compound, system, method, remark, net Rh growth per cycle (200 °C) [atoms/nm²], net Rh growth per cycle (300 °C) [atoms/nm²], net Rh growth per cycle (400 °C) [atoms/nm²]
thermal ALD cycle [RhCl(PF3)2]2/purge/HCHO/purge for Rh growth on Rh(111), "doses: 10 Pa for 2 s then 100 Pa for 10 s, with 5 s purges", a mean-field microkinetic model on rev-vdW-DF2 (worse than guessing on published processes), this model missed its lab check; self-limited growth, 7.7, 7.5, 8.2